Computed values

Sc<sub>2</sub>MnSe<sub>4</sub> (space group C2/m, #12) by r2SCAN meta-GGA => lattice vibrational free energy at 50 K 29 meV per atom, lattice vibrational free energy at 100 K 25 meV per atom, lattice vibrational free energy at 200 K 5 meV per atom, lattice vibrational free energy at 298 K -26 meV per atom, lattice vibrational free energy at 600 K -164 meV per atom, lattice vibrational free energy at 1000 K -406 meV per atom
AgYCaSe<sub>3</sub> (space group P2<sub>1</sub>/m, #11) by r²SCAN+rVV10 => lattice vibrational free energy at 50 K 24 meV per atom, lattice vibrational free energy at 100 K 18 meV per atom, lattice vibrational free energy at 200 K -6 meV per atom, lattice vibrational free energy at 298 K -41 meV per atom, lattice vibrational free energy at 600 K -193 meV per atom, lattice vibrational free energy at 1000 K -454 meV per atom
In<sub>2</sub>SrN<sub>2</sub> (space group P6<sub>3</sub>/mmc, #194) by r2SCAN meta-GGA => lattice vibrational free energy at 50 K 46 meV per atom, lattice vibrational free energy at 100 K 44 meV per atom, lattice vibrational free energy at 200 K 30 meV per atom, lattice vibrational free energy at 298 K 6 meV per atom, lattice vibrational free energy at 600 K -105 meV per atom, lattice vibrational free energy at 1000 K -310 meV per atom
NiC<sub>4</sub>N<sub>6</sub> (Ni(dca)2) (space group P4<sub>2</sub>/mnm, #136) by r2SCAN meta-GGA => lattice vibrational free energy at 50 K 123 meV per atom, lattice vibrational free energy at 100 K 121 meV per atom, lattice vibrational free energy at 200 K 112 meV per atom, lattice vibrational free energy at 298 K 97 meV per atom, lattice vibrational free energy at 600 K 22 meV per atom, lattice vibrational free energy at 1000 K -126 meV per atom
Ru<sub>2</sub>MgO<sub>6</sub> (space group P321, #150) by r2SCAN meta-GGA => lattice vibrational free energy at 50 K 75 meV per atom, lattice vibrational free energy at 100 K 74 meV per atom, lattice vibrational free energy at 200 K 69 meV per atom, lattice vibrational free energy at 298 K 57 meV per atom, lattice vibrational free energy at 600 K -14 meV per atom, lattice vibrational free energy at 1000 K -162 meV per atom
K2SO3 (space group P-3m1) by r2SCAN meta-GGA => lattice vibrational free energy at 50 K 60 meV per atom, lattice vibrational free energy at 100 K 56 meV per atom, lattice vibrational free energy at 200 K 38 meV per atom, lattice vibrational free energy at 298 K 12 meV per atom, lattice vibrational free energy at 600 K -105 meV per atom, lattice vibrational free energy at 1000 K -315 meV per atom
VCrO<sub>3</sub> (space group R-3, #148) by r²SCAN+U => lattice vibrational free energy at 50 K 75 meV per atom, lattice vibrational free energy at 100 K 75 meV per atom, lattice vibrational free energy at 200 K 70 meV per atom, lattice vibrational free energy at 298 K 58 meV per atom, lattice vibrational free energy at 600 K -11 meV per atom, lattice vibrational free energy at 1000 K -157 meV per atom
Sr<sub>2</sub>CN<sub>2</sub>Cl<sub>2</sub> (space group C2/m, #12) by r2SCAN meta-GGA => lattice vibrational free energy at 50 K 67 meV per atom, lattice vibrational free energy at 100 K 63 meV per atom, lattice vibrational free energy at 200 K 48 meV per atom, lattice vibrational free energy at 298 K 24 meV per atom, lattice vibrational free energy at 600 K -89 meV per atom, lattice vibrational free energy at 1000 K -292 meV per atom
NiCo<sub>3</sub>Si<sub>8</sub> (space group Pm-3m, #221) by r2SCAN meta-GGA => lattice vibrational free energy at 50 K 55 meV per atom, lattice vibrational free energy at 100 K 54 meV per atom, lattice vibrational free energy at 200 K 47 meV per atom, lattice vibrational free energy at 298 K 30 meV per atom, lattice vibrational free energy at 600 K -58 meV per atom, lattice vibrational free energy at 1000 K -233 meV per atom
Zn5Al2S8 (space group I-4m2) by r2SCAN meta-GGA => lattice vibrational free energy at 50 K 44 meV per atom, lattice vibrational free energy at 100 K 41 meV per atom, lattice vibrational free energy at 200 K 27 meV per atom, lattice vibrational free energy at 298 K 3 meV per atom, lattice vibrational free energy at 600 K -110 meV per atom, lattice vibrational free energy at 1000 K -318 meV per atom
PtNa<sub>2</sub>O<sub>2</sub> (space group Immm, #71) by r2SCAN meta-GGA => lattice vibrational free energy at 50 K 54 meV per atom, lattice vibrational free energy at 100 K 52 meV per atom, lattice vibrational free energy at 200 K 40 meV per atom, lattice vibrational free energy at 298 K 19 meV per atom, lattice vibrational free energy at 600 K -82 meV per atom, lattice vibrational free energy at 1000 K -273 meV per atom
CoSF (space group P2/m) by r2SCAN meta-GGA => lattice vibrational free energy at 50 K 48 meV per atom, lattice vibrational free energy at 100 K 46 meV per atom, lattice vibrational free energy at 200 K 36 meV per atom, lattice vibrational free energy at 298 K 16 meV per atom, lattice vibrational free energy at 600 K -85 meV per atom, lattice vibrational free energy at 1000 K -276 meV per atom
NiBaF<sub>5</sub> (space group P2<sub>1</sub>2<sub>1</sub>2<sub>1</sub>, #19) by r²SCAN+U => lattice vibrational free energy at 50 K 50 meV per atom, lattice vibrational free energy at 100 K 48 meV per atom, lattice vibrational free energy at 200 K 34 meV per atom, lattice vibrational free energy at 298 K 12 meV per atom, lattice vibrational free energy at 600 K -94 meV per atom, lattice vibrational free energy at 1000 K -293 meV per atom
CrGa<sub>2</sub>SbO<sub>8</sub> (space group Cmmm, #65) by r²SCAN+U => lattice vibrational free energy at 50 K 75 meV per atom, lattice vibrational free energy at 100 K 74 meV per atom, lattice vibrational free energy at 200 K 67 meV per atom, lattice vibrational free energy at 298 K 54 meV per atom, lattice vibrational free energy at 600 K -21 meV per atom, lattice vibrational free energy at 1000 K -175 meV per atom
Cu2CdGeTeSe3 (space group Cm) by r²SCAN+rVV10 => lattice vibrational free energy at 50 K 25 meV per atom, lattice vibrational free energy at 100 K 19 meV per atom, lattice vibrational free energy at 200 K -6 meV per atom, lattice vibrational free energy at 298 K -42 meV per atom, lattice vibrational free energy at 600 K -195 meV per atom, lattice vibrational free energy at 1000 K -457 meV per atom
Pr<sub>3</sub>Sb<sub>5</sub>O<sub>12</sub> (space group I-43m, #217) by r2SCAN meta-GGA => lattice vibrational free energy at 50 K 55 meV per atom, lattice vibrational free energy at 100 K 52 meV per atom, lattice vibrational free energy at 200 K 39 meV per atom, lattice vibrational free energy at 298 K 18 meV per atom, lattice vibrational free energy at 600 K -86 meV per atom, lattice vibrational free energy at 1000 K -280 meV per atom
LiBC (lithium borocarbide) (space group P6<sub>3</sub>/mmc, #194) by r2SCAN meta-GGA => lattice vibrational free energy at 50 K 118 meV per atom, lattice vibrational free energy at 100 K 118 meV per atom, lattice vibrational free energy at 200 K 116 meV per atom, lattice vibrational free energy at 298 K 110 meV per atom, lattice vibrational free energy at 600 K 64 meV per atom, lattice vibrational free energy at 1000 K -44 meV per atom
NbGe<sub>2</sub> (niobium digermanide) (space group P6<sub>2</sub>22, #180) by r2SCAN meta-GGA => lattice vibrational free energy at 50 K 33 meV per atom, lattice vibrational free energy at 100 K 30 meV per atom, lattice vibrational free energy at 200 K 14 meV per atom, lattice vibrational free energy at 298 K -12 meV per atom, lattice vibrational free energy at 600 K -137 meV per atom, lattice vibrational free energy at 1000 K -362 meV per atom
chalcopyrite SnMgP<sub>2</sub> by r2SCAN meta-GGA => lattice vibrational free energy at 50 K 43 meV per atom, lattice vibrational free energy at 100 K 40 meV per atom, lattice vibrational free energy at 200 K 25 meV per atom, lattice vibrational free energy at 298 K 1 meV per atom, lattice vibrational free energy at 600 K -114 meV per atom, lattice vibrational free energy at 1000 K -325 meV per atom
Bi<sub>2</sub>SrBaO<sub>6</sub> (space group P2<sub>1</sub>, #4) by r2SCAN meta-GGA => lattice vibrational free energy at 50 K 44 meV per atom, lattice vibrational free energy at 100 K 40 meV per atom, lattice vibrational free energy at 200 K 24 meV per atom, lattice vibrational free energy at 298 K -1 meV per atom, lattice vibrational free energy at 600 K -119 meV per atom, lattice vibrational free energy at 1000 K -334 meV per atom
MnMgLa<sub>2</sub>O<sub>6</sub> (space group R-3, #148) by r²SCAN+U => lattice vibrational free energy at 50 K 64 meV per atom, lattice vibrational free energy at 100 K 62 meV per atom, lattice vibrational free energy at 200 K 52 meV per atom, lattice vibrational free energy at 298 K 35 meV per atom, lattice vibrational free energy at 600 K -53 meV per atom, lattice vibrational free energy at 1000 K -227 meV per atom
TaZn<sub>2</sub>N<sub>3</sub> (space group Cmc2<sub>1</sub>, #36) by r2SCAN meta-GGA => lattice vibrational free energy at 50 K 67 meV per atom, lattice vibrational free energy at 100 K 65 meV per atom, lattice vibrational free energy at 200 K 54 meV per atom, lattice vibrational free energy at 298 K 36 meV per atom, lattice vibrational free energy at 600 K -56 meV per atom, lattice vibrational free energy at 1000 K -232 meV per atom
orthorhombic AlLiSe2 (space group Pna21, orthorhombic) by r2SCAN meta-GGA => lattice vibrational free energy at 50 K 42 meV per atom, lattice vibrational free energy at 100 K 38 meV per atom, lattice vibrational free energy at 200 K 22 meV per atom, lattice vibrational free energy at 298 K -4 meV per atom, lattice vibrational free energy at 600 K -124 meV per atom, lattice vibrational free energy at 1000 K -341 meV per atom
CaRb<sub>6</sub>I<sub>8</sub> (space group R-3, #148) by r²SCAN+rVV10 => lattice vibrational free energy at 50 K 10 meV per atom, lattice vibrational free energy at 100 K -2 meV per atom, lattice vibrational free energy at 200 K -41 meV per atom, lattice vibrational free energy at 298 K -93 meV per atom, lattice vibrational free energy at 600 K -295 meV per atom, lattice vibrational free energy at 1000 K -625 meV per atom
SnCs<sub>2</sub>Ge<sub>3</sub>O<sub>9</sub> (space group P6<sub>3</sub>/m, #176) by r2SCAN meta-GGA => lattice vibrational free energy at 50 K 65 meV per atom, lattice vibrational free energy at 100 K 62 meV per atom, lattice vibrational free energy at 200 K 49 meV per atom, lattice vibrational free energy at 298 K 28 meV per atom, lattice vibrational free energy at 600 K -72 meV per atom, lattice vibrational free energy at 1000 K -259 meV per atom
HgCu<sub>2</sub>GeTe<sub>3</sub>S (space group Cm, #8) by r²SCAN+rVV10 => lattice vibrational free energy at 50 K 24 meV per atom, lattice vibrational free energy at 100 K 17 meV per atom, lattice vibrational free energy at 200 K -9 meV per atom, lattice vibrational free energy at 298 K -47 meV per atom, lattice vibrational free energy at 600 K -206 meV per atom, lattice vibrational free energy at 1000 K -476 meV per atom
Tm<sub>2</sub>O<sub>2</sub>CN<sub>2</sub> (space group P-3m1, #164) by r2SCAN meta-GGA => lattice vibrational free energy at 50 K 85 meV per atom, lattice vibrational free energy at 100 K 84 meV per atom, lattice vibrational free energy at 200 K 74 meV per atom, lattice vibrational free energy at 298 K 58 meV per atom, lattice vibrational free energy at 600 K -27 meV per atom, lattice vibrational free energy at 1000 K -192 meV per atom
Rh<sub>3</sub>LaB (space group Pm-3m, #221) by r2SCAN meta-GGA => lattice vibrational free energy at 50 K 38 meV per atom, lattice vibrational free energy at 100 K 34 meV per atom, lattice vibrational free energy at 200 K 15 meV per atom, lattice vibrational free energy at 298 K -14 meV per atom, lattice vibrational free energy at 600 K -144 meV per atom, lattice vibrational free energy at 1000 K -375 meV per atom
NaCl-type caesium fluoride by r2SCAN meta-GGA => lattice vibrational free energy at 50 K 18 meV per atom, lattice vibrational free energy at 100 K 10 meV per atom, lattice vibrational free energy at 200 K -21 meV per atom, lattice vibrational free energy at 298 K -63 meV per atom, lattice vibrational free energy at 600 K -237 meV per atom, lattice vibrational free energy at 1000 K -528 meV per atom
FeCuSr<sub>2</sub>O<sub>3</sub>S (space group P4/nmm, #129) by r2SCAN meta-GGA => lattice vibrational free energy at 50 K 45 meV per atom, lattice vibrational free energy at 100 K 43 meV per atom, lattice vibrational free energy at 200 K 28 meV per atom, lattice vibrational free energy at 298 K 5 meV per atom, lattice vibrational free energy at 600 K -108 meV per atom, lattice vibrational free energy at 1000 K -316 meV per atom
monoclinic TiO (space group C2/m) by r²SCAN+U => lattice vibrational free energy at 50 K 65 meV per atom, lattice vibrational free energy at 100 K 64 meV per atom, lattice vibrational free energy at 200 K 58 meV per atom, lattice vibrational free energy at 298 K 44 meV per atom, lattice vibrational free energy at 600 K -35 meV per atom, lattice vibrational free energy at 1000 K -196 meV per atom
MgSbAsO<sub>6</sub> (space group P-31c, #163) by r2SCAN meta-GGA => lattice vibrational free energy at 50 K 80 meV per atom, lattice vibrational free energy at 100 K 79 meV per atom, lattice vibrational free energy at 200 K 73 meV per atom, lattice vibrational free energy at 298 K 61 meV per atom, lattice vibrational free energy at 600 K -9 meV per atom, lattice vibrational free energy at 1000 K -156 meV per atom